With transition-state theory on r2SCAN+rVV10, we obtain for the reaction O-H* + (O)2Zr(NMe2)2* → (O)3Zr(NMe2)* + HNMe2 (later ligand exchange; following O-H* + Zr(NMe2)4 → O-Zr(NMe2)3* + HNMe2 and then O-H* + O-Zr(NMe2)3* → (O)2Zr(NMe2)2* + HNMe2; the grafted Zr is bonded to three O of the surface) on hydroxylated monoclinic HfO2(001), with 7.6 bridging OH per nm² (1.06 nm² cell) (remark: this method missed its lab check on barriers; may be largely strain) a log10 of the rate constant of crossing the barrier in s⁻¹ (100 °C) of 4.0, a log10 of the rate constant of crossing the barrier in s⁻¹ (200 °C) of 6.1, a log10 of the rate constant of crossing the barrier in s⁻¹ (300 °C) of 7.4 and a log10 of the rate constant of crossing the barrier in s⁻¹ (400 °C) of 8.4.

Calculations on the reaction O-H* + Si2Cl6 → O-Si(SiCl3)Cl2* + HCl (first ligand exchange; SiCl3 = trichlorosilyl) on hydroxylated α-Al2O3 (0001) with terminal and bridging OH densities of 5.1 and 5.1 nm⁻² respectively (in-plane supercell area of 1.37 nm²) with transition-state theory on HSE06-D3(BJ)//r2SCAN+rVV10 (remark: r2SCAN+rVV10 missed its lab check on barriers; a higher saddle may lie on the way) yield a log10 of the rate constant of crossing the barrier in s⁻¹ (from the adsorbed state, 400 °C) of 10.6.

Calculations on the reaction O-ZnMe* + H2O → O-Zn(OH)* + CH4 (co-reactant's ligand exchange; following O-H* + ZnMe2 → O-ZnMe* + CH4; the grafted Zn is bonded to one O and one OH of the surface) on hydroxylated rutile SnO2(110) with 4.7 terminal and 4.7 bridging OH groups per nm² (A = 1.29 nm² per surface cell) with transition-state theory on rev-vdW-DF2//r2SCAN+rVV10 (remark: r2SCAN+rVV10 missed its lab check on barriers; sensitive to the slab's thickness) yield a log10 of the rate constant of crossing the barrier in s⁻¹ (from the adsorbed state, 300 °C) of 3.3 and a log10 of the rate constant of crossing the barrier in s⁻¹ (from the adsorbed state, 400 °C) of 4.6.

With transition-state theory on HSE06-D3(BJ)//r2SCAN+rVV10 with a ωB97M-V cluster correction, we obtain for the reaction O-H* + AlMe3 → O-AlMe2* + CH4 (first ligand exchange) on β-Si3N4(0001) (OH: 6.0/nm², NH: 6.0/nm²) (in-plane supercell area of 1.50 nm²) (remark: r2SCAN+rVV10 missed its lab check on barriers) a log10 of the rate constant of crossing the barrier in s⁻¹ (from the adsorbed state, 400 °C) of 7.6.

Calculations on the reaction Ge-H* + InMe3 → Ge-InMe2* + CH4 (ligand exchange on a hydrogen-ended surface) on Ge(111), with one H on each top Ge atom (1.25 nm² cell) with transition-state theory on ωB97M-V//r2SCAN+rVV10 with a CCSD(T) cluster correction (remark: not checked against measurements) yield a log10 of the rate constant of crossing the barrier in s⁻¹ (from the adsorbed state, 300 °C) of 2.2 and a log10 of the rate constant of crossing the barrier in s⁻¹ (from the adsorbed state, 400 °C) of 3.6.

Calculations on the reaction O-H* + SnCl4 → O-SnCl3* + HCl (first ligand exchange) on hydroxylated wurtzite ZnO(0001), with 5.6 bridging OH per nm² (1.08 nm² cell) with transition-state theory on HSE06-D3(BJ)//r2SCAN+rVV10 (remark: r2SCAN+rVV10 missed its lab check on barriers; other bonds change too; the polar slab has an unscreened field; the products lie above the transition state) yield a log10 of the rate constant of crossing the barrier in s⁻¹ (from an intermediate, 100 °C) of -6.2, a log10 of the rate constant of crossing the barrier in s⁻¹ (from an intermediate, 200 °C) of -2.0, a log10 of the rate constant of crossing the barrier in s⁻¹ (from an intermediate, 300 °C) of 0.8 and a log10 of the rate constant of crossing the barrier in s⁻¹ (from an intermediate, 400 °C) of 2.7.

Calculations on the reaction PH2* → PH* + H* (decomposition of an adsorbed fragment; the group's H moves to a surface C atom that is bonded to its site) at two bonded surface atoms (C-PH2 and bare C) on otherwise H-covered diamond(110) (1.07 nm² cell) with transition-state theory on rev-vdW-DF2//r2SCAN+rVV10 (remark: r2SCAN+rVV10 missed its lab check on barriers) yield a log10 of the rate constant of crossing the barrier in s⁻¹ (700 °C) of 10.1, a log10 of the rate constant of crossing the barrier in s⁻¹ (900 °C) of 10.6 and a log10 of the rate constant of crossing the barrier in s⁻¹ (1100 °C) of 11.0.

With transition-state theory on ωB97M-V//r2SCAN+rVV10, we obtain for the reaction H* + H* → H2(g) (recombinative desorption) at two bonded surface atoms (In-H and As-H) on otherwise bare GaAs(110) (A = 1.35 nm² per surface cell) (remark: r2SCAN+rVV10 missed its lab check on barriers; a higher saddle may lie on the way) a log10 of the rate constant of crossing the barrier in s⁻¹ (400 °C) of 0.6, a log10 of the rate constant of crossing the barrier in s⁻¹ (550 °C) of 2.9 and a log10 of the rate constant of crossing the barrier in s⁻¹ (700 °C) of 4.5.